DFT results

HSE06 hybrid DFT run on Ga3Al2As2Sb3 (I-4m2, #119), (100) surface, 4.2 Å film (remark: doubtful: the cells may differ in a second way, such as a distortion that only some of them made, so their differences needn't come from the stated change) finished: surface energy γ = 0.49 J m-2
BEEF-vdW run on MoMn2Ga (Fm-3m, #225), (110) surface, 8.2 Å film (remark: doubtful: it includes the strain energy of another functional's geometry) finished: surface energy γ = 1.76 J m-2